MoCuAl in Imma by HSE (remark: doubtful: it includes the strain energy of another functional's geometry) → energy of formation -0.14 eV/atom
Ca6HfO8 in Fm-3m by DFT-LDA (remark: doubtful: it includes the strain energy of another functional's geometry) → energy of formation -3.43 eV/atom
ordered Ba0.5Sr0.5Ge2P2 in P2/m by DFT-LDA → energy of formation -0.45 eV/atom
Cd2HgS2Te in P3m1 by DFT-LDA → energy of formation -0.42 eV/atom
ordered TiSi0.75Ge0.25 in C2/m by optB86b-vdW (remark: doubtful: it includes the strain energy of another functional's geometry) → energy of formation -0.53 eV/atom
BaAuIn5 in P4/mmm by r²SCAN → energy of formation -0.34 eV/atom
Ti2AgAl3 in Cmmm by GGA-PBEsol → energy of formation -0.36 eV/atom
AlSbO4 in P21 by MACE-MPA-0 (machine-learned potential) → energy of formation -2.03 eV/atom
In2MnCdF6 in Fm-3m by r²SCAN (remark: not the ground state) → energy of formation -2.29 eV/atom
AgCuMgSiTe4 in I-4 by r²SCAN → energy of formation -0.34 eV/atom
WMoRuPt in Pmmm by HSE (remark: doubtful: it includes the strain energy of another functional's geometry) → energy of formation -0.21 eV/atom
ordered AgAl0.5Ga0.5S2 in I-4 by r2SCAN+rVV10 → energy of formation -0.81 eV/atom
MgAgSn in P63/mmc by MACE-MPA-0 (machine-learned potential) → energy of formation -0.10 eV/atom
Mg3NP in Pm-3m by r²SCAN → energy of formation -0.88 eV/atom
ordered Hg0.25Zn0.75Te in P3m1 by PET-OMAD-S (machine-learned potential) → energy of formation -0.32 eV/atom
Sc2NiGa3 in P3m1 by vdW-DF2 → energy of formation -0.50 eV/atom